[HSE06 on r²SCAN geometries] low-density a-InGaZnO4 (ρ = 5.53 g/cm³), O atom (bonded to 1 In, 1 Ga and 1 Zn; 2.44 Å from the defect) at an O vacancy holding one H (charge -1; as H on metal; the missing O was bonded to 1 In and 2 Ga; nearest metals Ga at 1.6 Å, In at 2.3 Å, Ga at 2.6 Å, Zn at 3.5 Å and Ga at 3.5 Å) (remark: such values missed their lab check; a learned potential made the glass; metals trap two of the electrons, and in HSE06 such forms are almost never as stable as charge +1; includes a lasting rearrangement of the glass): quadrupole coupling C_Q of ¹⁷O = 5.38 MHz